First-principles data

Within RPBE, Bi on Ge's site next to interstitial H in diamond-cubic Ge [Fd-3m] (at the measured lattice, charge 0, C3v symmetry, local vibrational mode: the highest of 2, mainly a stretch of Ge-H) (remark: the cell may be too small) is found to have a harmonic wavenumber (64-site cell, one k-point) of 1713 cm-1.